DFT results

the (010) orthorhombic TiNbMo5 surface (Fmm2) (11.2-Å-thick slab) was studied in DFT-r2SCAN, where its theoretical band gap equals 0.00 eV.